{"formula": "monolayer of MoS2, then modified (S replaced by O: 0.7 per nm²)", "case": "recoil ejection of MoO from the surface, kick along the outward normal to the group MoO as a whole with ligands that it shared with its neighbours, which has 5 Mo-S and 2 O-Mo bonds to the surface and whose Mo lies 1.63 Å below the highest atom, 1.40 nm² cell at 0 K", "xc": "r²SCAN", "mean length of its Mo-S bonds to the surface before the kick [Å]": 2.41, "mean length of its O-Mo bonds to the surface before the kick [Å]": 2.07, "Mo-O bond distance internal to the group, pre-kick [Å]": 2.07, "Σq_Bader of the group before the kick [e]": 0.31, "initial Bader charge of the Mo recoil atom [e]": 1.25, "avg. Bader charge (bonded Mo neighbors, pre-kick) [e]": 1.25}